Computed values

Calculations on ferroelectric orthorhombic hafnium dioxide with PBE yield a total magnetic moment per atom of 0.00 μ_B/atom. Calculations on Br3 K1 Mn1 [No. 62] with r²SCAN yield a volume of 29.1 A^3/atom. With PBE, we obtain for Cu3 Hf4 Os1 [No. 123] a total magnetic moment per atom of 0.00 μ_B/atom. Calculations on F8 Sc1 U1 [No. 81] with r²SCAN+U yield a volume of 11.7 A^3/atom.